Simulation summary

- the reaction SiH2N(C(CH3)(NCH3))(CH3)* → SiHN(C(CH3)(NCH3))(CH3)* + H* on Si-terminated NiSi2(111): harmonic transition-state theory on r²SCAN+rVV10//rev-vdW-DF2 (remark: the same calculation in rev-vdW-DF2 missed its lab check on barriers) log10 of the rate constant of the forward reaction in s⁻¹ at 200 °C 7.4, log10 of the rate constant of the forward reaction in s⁻¹ at 300 °C 8.3, log10 of the rate constant of the forward reaction in s⁻¹ at 400 °C 9.0, log10 of the reverse rate coefficient in s⁻¹ per surface site at 300 °C, for unit coverages of the reacting species 7.2
- splitting of SiClCH₃* into co-products CH₃* and SiCl* on the (0001) face of ruthenium: harmonic transition-state theory on rev-vdW-DF2 (remark: this method missed its lab check on barriers) log10 of the rate constant of the forward reaction in s⁻¹ at 200 °C 5.4, log10 of the rate constant of the forward reaction in s⁻¹ at 300 °C 6.6, log10 of the rate constant of the forward reaction in s⁻¹ at 400 °C 7.5, log10 of the reverse rate coefficient in s⁻¹ per surface site at 300 °C, for unit coverages of the reacting species 5.6
- the reaction CH2NH* → CH2N* + H* on Ir(111): harmonic transition-state theory on RPBE//rev-vdW-DF2 log10 of the rate constant of the forward reaction in s⁻¹ at 200 °C 1.1, log10 of the rate constant of the forward reaction in s⁻¹ at 300 °C 3.3, log10 of the rate constant of the forward reaction in s⁻¹ at 400 °C 4.9, log10 of the reverse rate coefficient in s⁻¹ per surface site at 300 °C, for unit coverages of the reacting species 2.2, log10 of the reaction probability per gas-surface collision at 300 °C -6.8
- reaction Al(CH3CH(CH2)CH3)3* → Al(CH3CH(CH2)CH3)2* + CH3CH(CH2)CH3* on Al-terminated Al3Ta(110): harmonic transition-state theory on optB88-vdW//rev-vdW-DF2 (remark: the same calculation in rev-vdW-DF2 missed its lab check on barriers) log10 of the rate constant of the forward reaction in s⁻¹ at 200 °C 12.2, log10 of the rate constant of the forward reaction in s⁻¹ at 300 °C 12.2, log10 of the rate constant of the forward reaction in s⁻¹ at 400 °C 12.3, log10 of the reverse rate coefficient in s⁻¹ per surface site at 300 °C, for unit coverages of the reacting species 8.4, log10 of the reaction probability per gas-surface collision at 300 °C 0.0
- reaction Al(CH3CH(CH2)CH3)(N(CH3)2)* → Al(CH3CH(CH2)CH3)* + N(CH3)2* on Al/Sc-terminated Al3Sc(111): harmonic transition-state theory on rev-vdW-DF2 (remark: this method missed its lab check on barriers) log10 of the rate constant of the forward reaction in s⁻¹ at 200 °C 5.8, log10 of the rate constant of the forward reaction in s⁻¹ at 300 °C 7.1, log10 of the rate constant of the forward reaction in s⁻¹ at 400 °C 8.0, log10 of the reverse rate coefficient in s⁻¹ per surface site at 300 °C, for unit coverages of the reacting species 10.1
- elementary step CH2C(CH2)NH2* + * → CH2C(CH2)NH* + H* on CoSi2(111) with Si termination: harmonic transition-state theory on RPBE//rev-vdW-DF2 log10 of the rate constant of the forward reaction in s⁻¹ at 200 °C 4.2, log10 of the rate constant of the forward reaction in s⁻¹ at 300 °C 5.7, log10 of the rate constant of the forward reaction in s⁻¹ at 400 °C 6.8, log10 of the reverse rate coefficient in s⁻¹ per surface site at 300 °C, for unit coverages of the reacting species 4.5
- reaction Al(CH3)3Cl* + TiCpCl2* → Ti(CH3)CpCl2* + Al(CH3)2Cl* on Al-terminated Al3Ti(110): harmonic transition-state theory on r²SCAN+rVV10//rev-vdW-DF2 (remark: the same calculation in rev-vdW-DF2 missed its lab check on barriers; may include the slab's own magnetism; only an estimate, as no saddle converged) log10 of the forward rate constant in site⁻¹ s⁻¹ at 200 °C and unit coverages -3.6, log10 of the forward rate constant in site⁻¹ s⁻¹ at 300 °C and unit coverages -0.5, log10 of the forward rate constant in site⁻¹ s⁻¹ at 400 °C and unit coverages 1.7
- the reaction Mo(H2O)(NH)* → Mo(NH)* + H2O* on Mo/N-terminated β-Mo2N(001): harmonic transition-state theory on optB88-vdW//rev-vdW-DF2 (remark: the same calculation in rev-vdW-DF2 missed its lab check on barriers) log10 of the rate constant of the forward reaction in s⁻¹ at 200 °C 7.3, log10 of the rate constant of the forward reaction in s⁻¹ at 300 °C 8.2, log10 of the rate constant of the forward reaction in s⁻¹ at 400 °C 8.9
- the reaction Al(CH3)F* → Al(CH3)* + F* on Al/Co-terminated CoAl(110): harmonic transition-state theory on RPBE//rev-vdW-DF2 log10 of the rate constant of the forward reaction in s⁻¹ at 200 °C 6.3, log10 of the rate constant of the forward reaction in s⁻¹ at 300 °C 7.5, log10 of the rate constant of the forward reaction in s⁻¹ at 400 °C 8.3, log10 of the reverse rate coefficient in s⁻¹ per surface site at 300 °C, for unit coverages of the reacting species 12.2
- the reaction CH3CH2C(O)CHCHCHCH* + O* → CH3CHC(O)CHCHCHCH* + OH* on Rh(111): harmonic transition-state theory on RPBE//rev-vdW-DF2 (remark: the barrier may be too low, as DFT didn't follow the whole path) log10 of the forward rate constant in site⁻¹ s⁻¹ at 200 °C and unit coverages 4.0, log10 of the forward rate constant in site⁻¹ s⁻¹ at 300 °C and unit coverages 5.5, log10 of the forward rate constant in site⁻¹ s⁻¹ at 400 °C and unit coverages 6.6, log10 of the reverse rate coefficient in s⁻¹ per surface site at 300 °C, for unit coverages of the reacting species 7.0
- reaction TiF4* + SiI3* → TiF3* + SiFI3* on Si-terminated C49-TiSi2(021) (axes a < c < b): harmonic transition-state theory on RPBE//rev-vdW-DF2 (remark: the surface itself rearranges; an adsorbate has partly split; further bonds break past the saddle) log10 of the forward rate constant in site⁻¹ s⁻¹ at 200 °C and unit coverages 7.4, log10 of the forward rate constant in site⁻¹ s⁻¹ at 300 °C and unit coverages 8.2, log10 of the forward rate constant in site⁻¹ s⁻¹ at 400 °C and unit coverages 8.7
- the reaction NiCl2* + H* → NiCl* + HCl* on Ni/Si-terminated NiSi(111): harmonic transition-state theory on RPBE//rev-vdW-DF2 (remark: the saddle is only one stage's, and another may be higher; a lower minimum lies just before the saddle; DFT didn't follow the whole path) log10 of the forward rate constant in site⁻¹ s⁻¹ at 200 °C and unit coverages 2.6, log10 of the forward rate constant in site⁻¹ s⁻¹ at 300 °C and unit coverages 4.4, log10 of the forward rate constant in site⁻¹ s⁻¹ at 400 °C and unit coverages 5.8
- the reaction AlH2(N(CH3)3)* → AlH(N(CH3)3)* + H* on Al-terminated RuAl(100): harmonic transition-state theory on r²SCAN+rVV10//rev-vdW-DF2 (remark: the same calculation in rev-vdW-DF2 missed its lab check on barriers) log10 of the rate constant of the forward reaction in s⁻¹ at 200 °C 1.0, log10 of the rate constant of the forward reaction in s⁻¹ at 300 °C 3.2, log10 of the rate constant of the forward reaction in s⁻¹ at 400 °C 4.8, log10 of the reverse rate coefficient in s⁻¹ per surface site at 300 °C, for unit coverages of the reacting species 10.8
- the reaction BH2F* → BHF* + H* on W(110): harmonic transition-state theory on RPBE//rev-vdW-DF2 log10 of the rate constant of the forward reaction in s⁻¹ at 200 °C 13.0, log10 of the rate constant of the forward reaction in s⁻¹ at 300 °C 13.1, log10 of the rate constant of the forward reaction in s⁻¹ at 400 °C 13.1, log10 of the reverse rate coefficient in s⁻¹ per surface site at 300 °C, for unit coverages of the reacting species 8.4, log10 of the reaction probability per gas-surface collision at 300 °C 0.0
- elementary step Ti(NH3)Cl2* → Ti(NH3)Cl* + Cl* at the N/Ti-terminated (100) surface of TiN: harmonic transition-state theory on RPBE//rev-vdW-DF2 log10 of the rate constant of the forward reaction in s⁻¹ at 200 °C 2.5, log10 of the rate constant of the forward reaction in s⁻¹ at 300 °C 4.5, log10 of the rate constant of the forward reaction in s⁻¹ at 400 °C 5.9
- Si3H8* → SiH3SiH2SiH2* + H* on the Si-terminated (10-11) surface of hexagonal MoSi2: harmonic transition-state theory on RPBE//rev-vdW-DF2 (remark: the saddle has no imaginary mode on a rigid slab; the saddle is mainly another motion than the bond's breaking; the reactant is unbound in this method, so this means little) log10 of the rate constant of the forward reaction in s⁻¹ at 200 °C 7.3, log10 of the rate constant of the forward reaction in s⁻¹ at 300 °C 8.1, log10 of the rate constant of the forward reaction in s⁻¹ at 400 °C 8.7
- HCO(ads) → CO(ads) + H(ads) on the Co(0001) surface: harmonic transition-state theory on rev-vdW-DF2 (remark: this method missed its lab check on barriers; the saddle is mainly another motion than the bond's breaking) log10 of the rate constant of the forward reaction in s⁻¹ at 200 °C 11.8, log10 of the rate constant of the forward reaction in s⁻¹ at 300 °C 12.1, log10 of the rate constant of the forward reaction in s⁻¹ at 400 °C 12.3, log10 of the reverse rate coefficient in s⁻¹ per surface site at 300 °C, for unit coverages of the reacting species 1.0
- surface step SiF* + H* → HF* + Si* over Si-terminated Mo5Si3(110): harmonic transition-state theory on r²SCAN+rVV10//rev-vdW-DF2 (remark: the same calculation in rev-vdW-DF2 missed its lab check on barriers) log10 of the forward rate constant in site⁻¹ s⁻¹ at 200 °C and unit coverages -15.1, log10 of the forward rate constant in site⁻¹ s⁻¹ at 300 °C and unit coverages -10.1, log10 of the forward rate constant in site⁻¹ s⁻¹ at 400 °C and unit coverages -6.6, log10 of the reverse rate coefficient in s⁻¹ per surface site at 300 °C, for unit coverages of the reacting species 7.4
- surface reaction CHC(ads) → CH(ads) + C(ads) on Si-terminated IrSi(011) (lattice constants b < a < c): harmonic transition-state theory on rev-vdW-DF2 (remark: this method missed its lab check on barriers; the barrier may be too low, as DFT didn't follow the whole path) log10 of the rate constant of the forward reaction in s⁻¹ at 200 °C -12.4, log10 of the rate constant of the forward reaction in s⁻¹ at 300 °C -7.9, log10 of the rate constant of the forward reaction in s⁻¹ at 400 °C -4.7, log10 of the reverse rate coefficient in s⁻¹ per surface site at 300 °C, for unit coverages of the reacting species 5.0
- reaction Ni(CO)4* → Ni(CO)3* + CO* on Al/Ni-terminated NiAl(110) precovered with 6.4 CO per nm², surface cell area 0.94 nm²: harmonic transition-state theory on RPBE//rev-vdW-DF2 (remark: may be too fast, as any rise to the separated fragments isn't counted; the reactant is unbound in this method, so this means little) log10 of the rate constant of the forward reaction in s⁻¹ at 200 °C -8.2, log10 of the rate constant of the forward reaction in s⁻¹ at 300 °C -4.9, log10 of the rate constant of the forward reaction in s⁻¹ at 400 °C -2.6
- the reaction Ta(NH2)Br* → TaBr* + NH2* on N-terminated ε-TaN(10-11): harmonic transition-state theory on rev-vdW-DF2 (remark: this method missed its lab check on barriers) log10 of the rate constant of the forward reaction in s⁻¹ at 200 °C 5.6, log10 of the rate constant of the forward reaction in s⁻¹ at 300 °C 6.9, log10 of the rate constant of the forward reaction in s⁻¹ at 400 °C 7.8, log10 of the reverse rate coefficient in s⁻¹ per surface site at 300 °C, for unit coverages of the reacting species 6.5
- surface reaction Mo(C2H5)F2_ads → MoF2_ads + C2H5_ads over Mo(110): harmonic transition-state theory on optB88-vdW//rev-vdW-DF2 (remark: the same calculation in rev-vdW-DF2 missed its lab check on barriers) log10 of the rate constant of the forward reaction in s⁻¹ at 200 °C 8.9, log10 of the rate constant of the forward reaction in s⁻¹ at 300 °C 9.6, log10 of the rate constant of the forward reaction in s⁻¹ at 400 °C 10.1, log10 of the reverse rate coefficient in s⁻¹ per surface site at 300 °C, for unit coverages of the reacting species 4.5
- the reaction AlBrI3* → AlI3* + Br* on Al-terminated γ-TiAl(110): harmonic transition-state theory on optB88-vdW//rev-vdW-DF2 (remark: the same calculation in rev-vdW-DF2 missed its lab check on barriers; a reactant or product has no intact minimum) log10 of the rate constant of the forward reaction in s⁻¹ at 200 °C 7.2, log10 of the rate constant of the forward reaction in s⁻¹ at 300 °C 8.1, log10 of the rate constant of the forward reaction in s⁻¹ at 400 °C 8.7
- SiBr3N(CH3)2* → N(CH3)2* + SiBr3* on Si-terminated TaSi2(10-12): harmonic transition-state theory on r²SCAN+rVV10//rev-vdW-DF2 (remark: the same calculation in rev-vdW-DF2 missed its lab check on barriers) log10 of the rate constant of the forward reaction in s⁻¹ at 200 °C 0.7, log10 of the rate constant of the forward reaction in s⁻¹ at 300 °C 2.8, log10 of the rate constant of the forward reaction in s⁻¹ at 400 °C 4.3, log10 of the reverse rate coefficient in s⁻¹ per surface site at 300 °C, for unit coverages of the reacting species -6.1, log10 of the reaction probability per gas-surface collision at 300 °C -8.9